DFT-PBEsol predicts that Na3K3B2S6 (space group P-1) has a unit-cell edge length a of 6.833 Å, a unit-cell parameter b of 7.013 Å and a cell length c of 8.686 Å.